Simulation summary

With hybrid DFT (HSE06), we obtain for Tl5FrF6 (space group #12) a computed least direct gap of 4.21 eV, a computed band gap with spin-orbit coupling of 3.84 eV and a computed least direct gap with spin-orbit coupling of 4.04 eV.
With r²SCAN+U, we obtain for K3MnAs2O8 (space group #12) a mean electron mass of 3.20 electron masses.
Calculations on Mg4Ir2InSn (space group P-6m2) with DFT (r2SCAN) yield an elastic constant (C11) of 181 GPa, an elastic constant (C12) of 115 GPa, an elastic constant (C13) of 48.4 GPa, an elastic constant (C33) of 139 GPa and an elastic constant (C44) of 29.3 GPa.
Calculations on Na2ZrGeO5 (space group P21/c) with DFT (r2SCAN) yield a r2SCAN gap without the coupling of 4.20 eV.
Calculations on ZrLaAsO (space group #129) with DFT (r2SCAN) yield an energy of formation of -2.2 eV per atom.
Calculations on K3ScPu2S6 (space group C2/m) with r²SCAN+rVV10 yield an energy of formation of -2.0 eV per atom.
Calculations on NaCoVSe3 (space group P21/m) with DFT (r2SCAN) yield a mean Bader charge (Na) of 0.87 e, a mean Bader charge (Co) of 0.51 e, a mean Bader charge (V) of 1.41 e and a mean Bader charge (Se) of -0.93 e.
With DFT (r2SCAN), we obtain for Au5Pd5Y2 (space group #12) a mean interband ε2 from 800 to 2500 nm of 32.
With r²SCAN shifted to the HSE06 gap, we obtain for SrGeN2 (space group #122) a refractive index at 589 nm (across c) of 2.34 and a refractive index at 589 nm (along c) of 2.22.
Calculations on Sn3ScAg2Te6 (space group #12) with r²SCAN+rVV10 yield a states at the Fermi level per eV per atom of its element (Ag 4d) of 0.079, a states at the Fermi level per eV per atom of its element (Sc 3d) of 0.27, a states at the Fermi level per eV per atom of its element (Sn 5s) of 0.17, a states at the Fermi level per eV per atom of its element (Sn 5p) of 0.078, a states at the Fermi level per eV per atom of its element (Te 5s) of 0.010 and a states at the Fermi level per eV per atom of its element (Te 5p) of 0.27.
With DFT (r2SCAN), we obtain for Ta3SnS6 (space group #193) an electrons per atom (filled shells, Sn 5s) of 1.9, a band centre from the Fermi level (filled shells, Sn 5s) of -5.99 eV, an electrons per atom (filled shells, Sn 5p) of 1.5, an electrons per atom (filled shells, Ta 5d) of 4.0, an electrons per atom (filled shells, S 3p) of 4.5 and a band centre from the Fermi level (filled shells, S 3p) of -3.97 eV.
Calculations on KAgSe2 (space group C2/c) with r²SCAN+rVV10 yield a distance to the next valence band of 0.29 eV.
With DFT (r2SCAN), we obtain for double perovskite OsInCa2O6 an electrons per atom (filled shells, In 5s) of 0.5, a band centre from the valence band top (filled shells, In 5s) of -6.80 eV, an electrons per atom (filled shells, In 5p) of 0.7, a band centre from the valence band top (filled shells, In 5p) of -4.95 eV, an electrons per atom (filled shells, Os 5d) of 5.2 and a band centre from the valence band top (filled shells, Os 5d) of -4.43 eV.
With r²SCAN shifted to the HSE06 gap with spin–orbit coupling, we obtain for NpYRb2O6 (space group #225) a refractive index at long wavelengths of 2.03, an electronic permittivity of 4.13, a refractive index at 589 nm of 2.11, an onset of direct absorption at 1 per μm of 2.79 eV, a computed onset above band gap of 0.06 eV and an onset of direct absorption at 10 per μm of 3.99 eV.
With hybrid DFT (HSE06), we obtain for CaB4O6F2 (space group #2) a computed least direct gap of 7.80 eV and a computed band gap with spin-orbit coupling of 7.73 eV.
With DFT (r2SCAN), we obtain for Ru5Y2GeSi2 (space group #127) a resistivity times mean free path along worst axis of 36.2 ×10⁻¹⁶ Ω m².
Calculations on C8H18N2NiO6 (space group #4) with r²SCAN+rVV10 yield a field gradient Vzz (Ni) of -1.42 ×10²¹ V/m², a field gradient's asymmetry (Ni) of 0.21, a quadrupole coupling size (Ni) of 5.58 MHz and a highest NQR line (Ni) of 2.81 MHz.
Calculations on AuAgMgCa (space group #216) with DFT (r2SCAN) yield a states at the Fermi level of 0.42 per eV per atom.
With r²SCAN shifted to the HSE06 gap, we obtain for TcRbF6 (space group #166) a computed onset above band gap of 0.04 eV, an onset of direct absorption at 10 per μm of 2.15 eV, a direct absorption at 589 nm of 3.7 per μm and an efficiency of an ideal solar cell 0.5 μm thick by direct absorption of 8.0 %.
With r²SCAN+U, we obtain for Fe2O9S2 (space group #12) a net moment of 0.0 μB per atom.
Calculations on AuAgMg6 (space group #187) with DFT (r2SCAN) yield a volume of 19 Å³ per atom.
Calculations on Nb4AuGeC2 (space group P-6m2) with DFT (r2SCAN) yield a nearest neighbours (Nb–C) of 2.18 Å, a nearest neighbours (Nb–Ge) of 2.73 Å and a nearest neighbours (Nb–Au) of 2.90 Å.
With DFT (r2SCAN), we obtain for In3Zn3Y2 (space group #47) an energy of formation of -0.4 eV per atom.
With r²SCAN+rVV10, we obtain for C7H8ClNO (space group #14) a mean Bader charge (C) of 0.28 e, a mean Bader charge (H) of 0.17 e, a mean Bader charge (O) of -1.19 e, a mean Bader charge (N) of -1.37 e and a mean Bader charge (Cl) of -0.77 e.
Calculations on C4H7N7O4 (space group P-1) with hybrid DFT (HSE06) yield a computed band gap of 2.8 eV.
Calculations on MgMn2C (space group P63/mmc) with DFT (r2SCAN) yield a mean Bader basin volume (Mg) of 7.3 Å³, a mean Bader basin volume (Mn) of 17.0 Å³ and a mean Bader basin volume (C) of 10.1 Å³.
Calculations on AlMg3Sr4 (space group #123) with DFT (r2SCAN) yield a wavelength (dip in reflectance) of 670 nm and a reflectance (dip in reflectance) of 54 %.
With DFT (r2SCAN), we obtain for TiGe2 (space group #180) a shear modulus of 98.4 GPa, a Young's modulus of 234 GPa, a Poisson ratio of 0.19, a density of 6.77 g/cm³, a hydrostatic bulk modulus of 124 GPa and a universal anisotropy index of 0.18. Experiment gives TiGe2 (TiSi2 type, Fddd) a density of 6.69 g/cm³ (X-ray).
With r²SCAN+U, we obtain for FeCu2O4 (space group #141) a net moment of 0.6 μB per atom.
With r²SCAN+rVV10, we obtain for Bi2CdCaCs2 (space group #115) a quadrupole coupling size (Ca) of 0.253 MHz, a highest NQR line (Ca) of 0.054 MHz, a field gradient Vzz (Cd) of 3.46 ×10²¹ V/m², a field gradient's asymmetry (Cd) of 0.00, a field gradient Vzz (Bi) of -58.5 ×10²¹ V/m² and a field gradient's asymmetry (Bi) of 0.66.
Calculations on SnPuTl2S4 (space group #10) with r²SCAN+rVV10 yield an electrons per atom (filled shells, Tl 6s) of 1.9, a band centre from the Fermi level (filled shells, Tl 6s) of -4.92 eV, an electrons per atom (filled shells, Tl 6p) of 0.9, an electrons per atom (filled shells, Pu 6d) of 2.3, an electrons per atom (filled shells, Pu 5f) of 5.2 and a band centre from the Fermi level (filled shells, Pu 5f) of -1.73 eV.
With DFT (r2SCAN), we obtain for Ga2Ag4La3 (space group #12) a states at the Fermi level of 0.83 per eV per atom.